r2SCAN+rVV10 run on vacuum-separated Hf0.5Zr0.5O2 (101) slab containing 8 cation planes and constructed from the non-centrosymmetric orthorhombic structure (space group Pca2_1), 5 H2O adsorbed for every 37 Å² of each face, alternately stacked Hf and Zr planes, polar direction parallel to c (remark: not checked against measurements) finished: average M–O_3c bond length on the negative polar face = 2.10 Å, average Bader charge of O bonded to 3 cations at the negative polar face = -1.32 e, mean metal–OH distance for OH bonded to 1 metal atom at the negative polar face = 2.09 Å, mean Bader charge of OH ligands bound to 1 cation on the face at the negative end of the polarization = -0.67 e, mean bond length ⟨d⟩ between OH and its 2 cation neighbours on the face with negative bound charge = 2.15 Å, ⟨q_Bader⟩ for OH coordinated by 2 cations on the negative polar face = -0.68 e